Simulation summary

GGA-PBE run on GeYSbSe4, nanosheet finished: ionization energy = 5.80 eV
GGA-PBEsol run on orthorhombic ordered Mg0.5Cd0.5F2 (space group Cmmm), under biaxial strain of +1% in the (001) plane, other dimensions fixed finished: average nearest-neighbor distance = 2.050 angstrom, min. Cd–1NN distance = 2.228 angstrom, maximum distance from Cd to its first-shell neighbors = 2.255 angstrom